When BaSrZnCd3Al2Si2 [P1] is calculated with optB88-vdW (remark: doubtful: it includes the strain energy of another functional's geometry), the formation energy is -0.30 eV/atom.